First-principles data

With PBEsol, we obtain for Nb₂Rh₃ intermetallic (space group Immm, no. 71) an electronic DOS in a window of about ±0.2 eV centered on the Fermi energy of 0.899 states/eV per atom. With HSE06, we obtain for Al7 As7 Bi1 In1 (space group Cm, no. 8) an average Bi-site bond length (4 nearest neighbors) of 2.711 Å. Calculations on Co₂Ni₃PtSn₆ intermetallic (space group Pm, no. 6) with r2SCAN yield a mean radius of the first coordination shell around the tin site of 2.825 Å. With r2SCAN, we obtain for TiCo4Al3 (space group I4/mmm) (at 6 GPa) a theoretical energy gap of 0.00 eV. With SOGGA11-X, we obtain for Al2 Li2 S3 Se1 (space group Fmm2, no. 42) (P1 chemical order, 67% hetero-pairs) a theoretical energy gap of 5.70 eV. Calculations on cesium iron hydride (Cs₂FeH₄) (space group I4/mmm, no. 139) with PBEsol yield a volume per atom of 23.1 Å3/atom. Calculations on MgSc2S4 (space group R-3m) with PET-OMat-S+D3(BJ) (machine-learned potential) yield an E_f of -1.65 eV per atom. Calculations on vanadium titanium niobium sulfide (VTiNbS₆) (space group R3, no. 146) with PBEsol+DMFT yield a theoretical energy gap of 0.00 eV. With TASK, we obtain for barium calcium telluride (Ba₂CaTe₃) (space group P3̄m1, no. 164) an electron effective mass m* of 0.39 m0. With PBEsol, we obtain for MnFe2PtNi4 (space group P4/mmm) a bulk modulus of 201 GPa. With PBEsol, we obtain for As2 Fe3 O8 (space group P1̄, no. 2) (-2% isotropic strain within the (001) plane) a volume per atom of 12.0 Å3/atom. Calculations on F2 Pt1 S1 Se5 (space group P1, no. 1) with vdW-DF2 yield a theoretical lowest direct band-gap energy E_dir of 1.224 eV. With r2SCAN, we obtain for I3 Sb1 Zn3 (space group Pm, no. 6) a harmonic average of the effective mass of holes over crystal directions of 0.271 m0. With MEAM (force field), we obtain for Mo₃Pt₅ intermetallic (space group Pbam, no. 55) a VRH shear modulus G of 80.51 GPa, a polycrystalline Young's modulus (Hill) of 218.9 GPa, an energy per atom referenced to the P4/mmm structure of -40.23 meV atom⁻¹, a polycrystalline Poisson's ratio ν (Hill average) of 0.360, a longitudinal wave speed c_L in a polycrystal of 4.558 km/s and a S-wave velocity of the polycrystalline material of 2.134 km/s. As measured, unstrained SiC (α, P63mc) has an electron mass of 0.6 m_e (averaged effective mass). Calculations on 87R-silicon carbide (under biaxial strain of +2.4% in the (0001) plane, other dimensions fixed) with GFN1-xTB (tight binding) yield an electron effective mass m* of 0.63 m0. Calculations on Ga5Al3Se7S (space group P3m1) (at 0.5 GPa) with MACE-MPA-0+D3(BJ) (machine-learned potential) yield a volume per atom of 24.1 Å3/atom.